Calculated properties

compound & symmetry & system & method & single-atom (Einstein) wavenumber (stiffest axis, with all other atoms held) [cm-1] & single-atom (Einstein) wavenumber (middle axis, with all other atoms held) [cm-1] & single-atom (Einstein) wavenumber (softest axis, with all other atoms held) [cm-1] \\
\hline
wurtzite GaN & P63mc & Be on Ga's site next to interstitial Be, charge +1, Cs symmetry, atom: the defect's Be with the shorter distance to its nearest N, with 3 N and 1 Be as neighbours & r2SCAN meta-GGA & 908 & 495 & 417 \\